DFT results

| Formula | Symmetry | System | Functional | Remark | Result |
|---|---|---|---|---|---|
| gas-phase reaction Ni(EtCp)2 → NiH(EtCp) + cyclo[C(CHCH3)CHCHCHCH] | - | - | r2SCAN+rVV10//ωB97M-V | the same calculation in ωB97M-V missed its lab check on main-group barriers; the saddle lies below the separated products; a bond opens before this saddle, over an unknown barrier | enthalpy of activation at 298 K for a single step 199.3 kJ/mol |
| TiSi (titanium silicide) | Pnma, no. 62 | nitrogen displaced off-center from the silicon lattice site | r2SCAN | not checked against measurements | formation energy relative to the most stable N site in the extreme Ti-rich limit, where a native defect has zero formation energy 0.00 eV; formation energy relative to the most stable N site in the extreme Si-rich limit, where a native defect has zero formation energy 1.70 eV; formation energy relative to the most stable N site, at the midpoint of the chemical potential range 0.00 eV |